Calculated properties

monoclinic VTe4 in C2/c by HSE06+D3(BJ) (remark: doubtful) => calculated bandgap energy 0.2 eV
tetragonal SrMgAgSn2 in I-4m2, under uniaxial strain of +3% in the [001] direction, other dimensions fixed by DFT (PBEsol) => calculated bandgap energy 0.0 eV
K3TeO4Cl in P-43m by DFT (PBEsol) => calculated bandgap energy 3.2 eV
orthorhombic Zr2PtPd in Amm2 by HSE06 hybrid DFT => calculated bandgap energy 0.0 eV